Co$_{5}$Cu intermetallic (Pmn2$_{1}$), $\mathrm{Fe_{Co}}$ (next to 10 Co and 2 Cu), 10% Fe doping by GGA-PBEsol → density of states within about 0.4 eV of the Fermi level 1.004 states/eV per atom, spin polarisation near the Fermi level -53.71 %, net spin moment of the cell 16.71 μB, largest spin moment on one atom 2.435 μB
ordered Cd$_{0.75}$Zn$_{0.25}$S (P3m1), $\mathrm{As_{S}}$ (site 5 of 8), on 1 of 24 sublattice sites by DFT-LDA → net spin moment of the cell 0.982 μB, largest spin moment on one atom 0.474 μB
(100)-oriented K$_{2}$MgGeS$_{4}$ surface (C2), 10.6 Å thick layer by GGA-PBEsol → ionization energy 5.74 eV
magnesium zinc oxide MgZn$_{6}$O$_{7}$ (Cm), $\mathrm{V_{Zn}}^{0}$ (site 4 of 6), 28-atom host supercell, chemical potentials taken from the elemental phases by r²SCAN → formation energy 6.11 eV